Calculated properties

clean tungsten (110) surface, reaction Hf(MeCp)2Me2 → C14H19Hf* + H* (by C-H scission; Hf(MeCp)2Me2 = dimethylbis(methylcyclopentadienyl)hafnium) at a full inhibitor layer of aniline (bound by aniline → C6H6N* + ½ H2; 2.0 per nm²), less one molecule per cell,, 1.48 nm² cell by r2SCAN+rVV10 (remark: an unconfirmed saddle) => Bader charge of the reacting C atom at the transition state -0.50 e, Bader charge of the reacting H atom at the transition state -0.21 e
bare Ru(0001), reaction Ru(EtCp)2 → C14H17Ru* + H* (dissociative adsorption), 1.01 nm² cell by r2SCAN+rVV10 (remark: crowded by its periodic images) => Bader charge of the reacting C atom at the transition state -0.16 e, Bader charge of the reacting H atom at the transition state -0.04 e
clean (110) surface of molybdenum, etch step CH3F(g) → CH3 (on 3 Mo) + F (on 3 Mo) (CH3F breaking its C-F bond), 1.12 nm² cell by r2SCAN+rVV10 => Bader charge of the reacting C atom at the transition state -0.09 e, Bader charge of the reacting F atom at the transition state -0.64 e
otherwise H-covered 4H-SiC(11-20), reaction PH2* → PH* + H* (decomposition of an adsorbed fragment; the group's H moves to a surface C atom that is bonded to its site) at two bonded surface atoms (Si-PH2 and bare C), 1.07 nm² cell by r2SCAN+rVV10 => Bader charge of the reacting C atom at the transition state -2.29 e, Bader charge of the reacting P atom at the transition state 0.03 e, Bader charge of the reacting H atom at the transition state 0.00 e
methylated amorphous SiO2 (a model of SiOCH), with 2.8 Si-CH3 and 1.4 OH per nm², reaction C-H* + RuO4 → C-(RuO4·H)* at a full inhibitor layer of butylphosphonic acid (bound by BuPO3H2 + OH* → PC4H10O3* + H2O; 0.7 per nm²), 1.45 nm² cell by r2SCAN+rVV10 (remark: one patch of a glass that a learned potential made; the slab may have a lower form) => Bader charge of the reacting C atom at the transition state -0.86 e, Bader charge of the reacting H atom at the transition state 0.42 e
clean copper (111) surface, reaction toluidine → C7H8N* + H* (by C-H scission; toluidine = p-toluidine), 0.88 nm² cell by r2SCAN+rVV10 => Bader charge of the reacting C atom at the transition state -0.11 e, Bader charge of the reacting H atom at the transition state -0.19 e